Calculations on interstitial C at the metastable form of the coincidence interface of RuAl(110) with O-terminated α-quartz SiO2(0001) (one solute atom per 1.26 nm², matched at 10:6 surface cells, rotated by 0°, SiO2 strained by 1.1% and -1%) with PBEsol (remark: not checked against measurements; an idealized interface, with no sites tried inside the SiO2; the partner has distorted; the clean interface may be only metastable; the interface was relaxed in a higher electronic state) yield an interstitial segregation energy from bulk RuAl at the lowest-energy segregation site (negative if exothermic) of -0.91 eV.
Calculations on interstitial C at the Σ7 (321)[-111] symmetric tilt grain boundary in CsCl-type RuAl (ground-state interstitial site, Γ = 1/1.00 atoms/nm²) with r2SCAN (remark: not checked against measurements) yield a segregation energy relative to an interstitial site in bulk RuAl (negative = favourable) of -1.19 eV.